Simulation summary

Task: estimate the hybrid DFT (HSE06) result for ZnSr3N2O [P4/mmm].
Answer: calculated direct band gap 1.908 eV